Computed values

According to r²SCAN, the (01-12) face of Ag2Sr3 (R-3) (half a plane of Sr termination above Sr and Ag) has an E_surf of 0.61 J m-2. At the r²SCAN+rVV10 level, InF (P4/nmm) shows a layer thickness between outermost atomic planes of 2.93 Å, a single-layer strain on separation from the parent crystal of -1.1 %, a bulk interlayer spacing of 4.87 Å and a minimum interlayer atom–atom distance of 3.41 Å.